Calculated properties

One P atom captured by the Ti monovacancy in tetragonal TiAl3 (titanium trialuminide) (space group No. 139) (P coordinated by 3 Ti and 9 Al, one Al displaced from its lattice site onto the Ti sublattice) was studied in r²SCAN+rVV10 on rescaled r²SCAN geometries (remark: not checked against measurements), where its interstitial P–vacancy binding energy without zero-point correction (positive = attractive) equals 2.29 eV and its P–vacancy binding energy (relative to interstitial P, positive for attraction, with r2SCAN ZPE correction) equals 2.30 eV.
P trapped at a vacancy of Rh in RhSi (space group Pnma) (P next to 5 Rh and 3 Si, one Si atom moved from its own site to a site of Rh) was studied in PBEsol on rescaled r²SCAN geometries (remark: not checked against measurements; the lowest interstitial has a host atom off its site, which may take a high barrier to reach; in the undisturbed crystal it would dissolve less, bind to vacancies more strongly and perhaps move faster), where its interstitial P–vacancy binding energy without zero-point correction (positive = attractive) equals 2.68 eV and its P–vacancy binding energy (relative to interstitial P, positive for attraction, with r2SCAN ZPE correction) equals 2.68 eV.
Within PBEsol on rescaled r²SCAN geometries, P trapped at a vacancy of Ni in Ni2Al3 (space group P-3m1) (P next to 8 Al and 3 Ni) (remark: not checked against measurements) is found to have an interstitial P–vacancy binding energy without zero-point correction (positive = attractive) of 0.81 eV and a P–vacancy binding energy (relative to interstitial P, positive for attraction, with r2SCAN ZPE correction) of 0.82 eV.